First-principles data

Formula, Symmetry, Case, Theory, Result
Cd5HgSTe5, #1, -, DFT (PBEsol), atomic volume 32.7 A^3/atom
L12 lanthanum tristannide, -, "Sb-on-Sn substitution, substituted fraction x = 1/24", DFT (PBEsol), substitutional energy -0.04 eV